DFT results

With DFT-PBEsol, we obtain for NiCd3O4 (Pmmm) a net magnetic moment μ of 0.00 μB per atom.
Calculations on ZnVF6 (P312) (on the lattice of ZnNbF6) with DFT-HSE06 yield a net magnetic moment μ of 0.12 μB per atom.
Calculations on MnCo2 (Fd-3m) with r²SCAN+rVV10 yield a net magnetic moment μ of 2.46 μB per atom.
Calculations on MnRh2Al3 (P4/mmm) (+1.5% biaxial strain in the (001) plane) with DFT-HSE06 yield a net magnetic moment μ of 0.53 μB per atom.
With LAK, we obtain for Co3Ge (Pm-3m) a net magnetic moment μ of 1.42 μB per atom.
With DFT-HSE06, we obtain for Fe5SiAs (P4/mmm) (-1% biaxial strain in the (001) plane) a net magnetic moment μ of 1.92 μB per atom.
With PBEsol+SOC, we obtain for Fe3N2 (I4/mmm) (+1.5% uniaxial strain along [100], other dimensions held) (remark: not the ground state) a net magnetic moment μ of 0.00 μB per atom.
Calculations on CoNi3Ag2 (P2/m) with DFT-PBEsol yield a net magnetic moment μ of 0.54 μB per atom.
With SCAN+rVV10, we obtain for FeO (Cmcm) a net magnetic moment μ of 0.00 μB per atom.
With r²SCAN+rVV10, we obtain for K2GaCoO4 (Pm) (on the lattice of K2AuCoO4) a net magnetic moment μ of 0.00 μB per atom.
With LDA (VWN), we obtain for NiRu (P4/mmm) (on the lattice of NiPt) a net magnetic moment μ of 0.00 μB per atom.
With N12, we obtain for CaMnF6 (R-3m) a net magnetic moment μ of 0.38 μB per atom.